DFT results

We ran PBEsol on Sr2Ti2P2OF2 [I4/mmm, No. 139] and found that its density of states within about 0.2 eV of the Fermi level is 0.420 states/eV per atom, its shear modulus (Hill average) is 49.15 GPa, its Young's modulus (Hill average) is 124.2 GPa, its elastic constant C11 is 199.5 GPa, its elastic constant C12 is 81.89 GPa and its elastic constant C13 is 44.95 GPa.

When Ti2NbSiGe5 [C2] (at 4 GPa) is calculated with HSE06, the density of states within about 0.2 eV of the Fermi level is 0.249 states/eV per atom.

We ran r2SCAN+D3(BJ) on Cu2VSeS3 [Cm, No. 8] and found that its density of states within about 0.2 eV of the Fermi level is 0.697 states/eV per atom.

We ran rSCAN on ZrNbVN3 [Imm2, No. 44] (-1.6% biaxial strain parallel to (001)) and found that its density of states within about 0.2 eV of the Fermi level is 0.400 states/eV per atom, its spin polarisation near the Fermi level is 22.15 % and its largest spin moment on one atom is 1.752 μB.

We ran HSE06 on Ti3Re4Si [Pmmm] and found that its density of states within about 0.2 eV of the Fermi level is 0.557 states/eV per atom.

When WAl5 [R32, No. 155] is calculated with PBEsol, the density of states within about 0.2 eV of the Fermi level is 0.261 states/eV per atom.

We ran LDA on AgInSn [C2/m] (-2% uniaxial strain along [001]) and found that its density of states within about 0.2 eV of the Fermi level is 0.456 states/eV per atom.

When MnFe2Si [Fm-3m, No. 225] (+1.5% biaxial strain parallel to (001)) is calculated with MS-B86bl, the density of states within about 0.2 eV of the Fermi level is 0.526 states/eV per atom, the mean Fermi velocity is 1.780 10⁵ m/s, the spin polarisation near the Fermi level is 99.34 %, the largest spin moment on one atom is 2.538 μB and the mean in-plane stress, positive in tension is 1.303 GPa.

We ran PBEsol on ScTiPd6 [P4/mmm, No. 123] (+2% biaxial strain parallel to (001)) (remark: doubtful) and found that its density of states within about 0.2 eV of the Fermi level is 0.464 states/eV per atom.

We ran MS-B86bl on Ca2La2Pd2CuAg [Cm, No. 8] (at a pressure of 0.5 GPa) and found that its density of states within about 0.2 eV of the Fermi level is 0.668 states/eV per atom.

When Mg2ZrCu [Cmcm, No. 63] is calculated with TM, the density of states within about 0.2 eV of the Fermi level is 0.727 states/eV per atom.

When WIr8 [I4/mmm, No. 139] is calculated with vdW-DF-C09, the density of states within about 0.2 eV of the Fermi level is 0.758 states/eV per atom.

We ran rev-vdW-DF2 on Ba2CuO2Cl2 [I4/mmm] (on the lattice of Sr2CuO2Cl2) and found that its density of states within about 0.2 eV of the Fermi level is 0.119 states/eV per atom.

When Zr3NO [R-3, No. 148] (shear strain of +2.25% between the [1-100] and [0001] directions) is calculated with LDA, the density of states within about 0.2 eV of the Fermi level is 0.496 states/eV per atom.

When NbWMoSe6 [Cm, No. 8] is calculated with rVV10, the density of states within about 0.2 eV of the Fermi level is 0.446 states/eV per atom.

When Fe4PtNi [Cmmm, No. 65] (+1.6% biaxial strain parallel to (001)) is calculated with PBEsol+SOC, the density of states within about 0.2 eV of the Fermi level is 0.916 states/eV per atom, the largest spin moment on one atom is 2.576 μB and the largest orbital moment on one atom, in size is 0.064 μB.

We ran rVV10 on VW2Se6 [P-31m, No. 162] (remark: doubtful) and found that its density of states within about 0.2 eV of the Fermi level is 0.401 states/eV per atom.

When Mg2Ni2Ga3 [C2/m, No. 12] (constrained to the Mg2Ir2Ga3 lattice) is calculated with r²SCAN, the density of states within about 0.2 eV of the Fermi level is 0.330 states/eV per atom.

We ran optPBE-vdW on Fe2Pt7 [P-62m, No. 189] and found that its density of states within about 0.2 eV of the Fermi level is 0.776 states/eV per atom, its spin polarisation near the Fermi level is -16.20 % and its largest spin moment on one atom is 3.109 μB.

We ran r2SCAN-L on Ba4Pd2Au [R-3m] (on the lattice of Ca4Pd2Au) and found that its density of states within about 0.2 eV of the Fermi level is 0.352 states/eV per atom.

We ran PBEsol on HfTa4W5 [P4/mmm] and found that its density of states within about 0.2 eV of the Fermi level is 0.867 states/eV per atom.

When YCuNiGe2 [I-4m2, No. 119] is calculated with WC, the density of states within about 0.2 eV of the Fermi level is 0.388 states/eV per atom.

When MgAg4As2 [R-3m] is calculated with MS-PBEl, the density of states within about 0.2 eV of the Fermi level is 0.139 states/eV per atom.

We ran LDA on LaGa2 [P6/mmm, No. 191] (+2% [1-100] uniaxial strain) and found that its density of states within about 0.2 eV of the Fermi level is 0.602 states/eV per atom, its mean Fermi velocity is 4.242 10⁵ m/s, its energy relative to the unstrained cell is 4.198 meV/atom and its uniaxial stress, positive in tension is 2.919 GPa.